DFT results

1. Rh2Au3Zn4 (P-3m1): r²SCAN+SOC electronic density of states near the Fermi level (within about 0.4 eV) 0.256 states/eV per atom